Computed values

Calculations on tetragonal CeBiPuO₂ (#107) with r2SCAN meta-GGA yield a DOS at the Fermi level of 0.89 per eV per atom.

With r2SCAN meta-GGA, we obtain for tetragonal Cu₂AuGeSe₄ (#121) a DOS at the Fermi level of 0.62 per eV per atom.

Calculations on orthorhombic CaYCu₁₀ (#47) with r2SCAN meta-GGA yield a DOS at the Fermi level of 0.47 per eV per atom.

With r2SCAN meta-GGA, we obtain for rhombohedral Hf₂Ti₂Nb₃ (#166) a DOS at the Fermi level of 1.25 per eV per atom.

With r2SCAN meta-GGA, we obtain for hexagonal Zr₄InAlN₂ (#187) a DOS at the Fermi level of 0.36 per eV per atom.

Calculations on Mg2PtSn2 (P-1) with r2SCAN meta-GGA yield a DOS at the Fermi level of 0.35 per eV per atom.

With r2SCAN meta-GGA, we obtain for tetragonal Np₂Se₅ (#137) a DOS at the Fermi level of 0.67 per eV per atom.

With r2SCAN meta-GGA, we obtain for Y3Ni2Zn9 (Immm) a DOS at the Fermi level of 0.59 per eV per atom.

Calculations on V3Mn2Al2 (R-3m) with r2SCAN meta-GGA yield a DOS at the Fermi level of 0.22 per eV per atom.

Calculations on monoclinic Mg₈Rh₂Au (#12) with r2SCAN meta-GGA yield a DOS at the Fermi level of 0.33 per eV per atom.

With r2SCAN meta-GGA, we obtain for tetragonal ScPt₄ZnGa₂ (#123) a DOS at the Fermi level of 0.26 per eV per atom.

With r2SCAN meta-GGA, we obtain for orthorhombic La₃RhGa₂ (#62) a DOS at the Fermi level of 0.79 per eV per atom.

Calculations on tetragonal LaZn₂Ga₂ (#139) with r2SCAN meta-GGA yield a DOS at the Fermi level of 0.27 per eV per atom.

Calculations on tetragonal Y₄Ru₃Pd (#123) with r2SCAN meta-GGA yield a DOS at the Fermi level of 0.49 per eV per atom.

Calculations on tetragonal LaMn₂P₂ (#139) with r2SCAN meta-GGA yield a DOS at the Fermi level of 0.45 per eV per atom.

Calculations on hexagonal Hf₆FeIn₂ (#189) with r2SCAN meta-GGA yield a DOS at the Fermi level of 0.85 per eV per atom.

Calculations on cubic Ca₃Co₄Si₄ (#217) with r2SCAN meta-GGA yield a DOS at the Fermi level of 0.64 per eV per atom.

With r2SCAN meta-GGA, we obtain for tetragonal Ag₂ZrSn (#123) a DOS at the Fermi level of 0.38 per eV per atom.

Calculations on Cu12Au3Zn (P4/mmm) with r2SCAN meta-GGA yield a DOS at the Fermi level of 0.28 per eV per atom.

Calculations on orthorhombic LaCoAl (#62) with r2SCAN meta-GGA yield a DOS at the Fermi level of 0.68 per eV per atom.

With r2SCAN meta-GGA, we obtain for rhombohedral Ta₂RhC (#166) a DOS at the Fermi level of 0.43 per eV per atom.

Calculations on tetragonal NpSi₂ (#141) with r2SCAN meta-GGA yield a DOS at the Fermi level of 0.69 per eV per atom.

With r2SCAN meta-GGA, we obtain for monoclinic TiV₅C₄ (#12) a DOS at the Fermi level of 0.52 per eV per atom.

With r2SCAN meta-GGA, we obtain for rhombohedral LaAu₄InAl₂ (#166) a DOS at the Fermi level of 0.31 per eV per atom.